Computed values

## F3HLi4 (Pm-3m), O at the F position (O_F), substituted fraction x = 1/12
SevenNet-0+D3(BJ) (machine-learned potential) results
substitution energy: 2.34 eV

## CaMg5Y4 (P4/mmm), neutral Y monovacancy (V_Y) (8-fold site), 40-atom host supercell, chemical potentials taken from the elemental phases
r²SCAN+D3(BJ) results
remark: doubtful: it includes the strain energy of another functional's geometry
formation energy E_f: 2.17 eV

## TaV3Te8 (R-3m)
TM results
net magnetization: 0.32 μB per atom

## NSc2SnTi (P4/mmm)
r2SCAN results
a-axis length: 4.497 Å
length of lattice vector c: 4.113 Å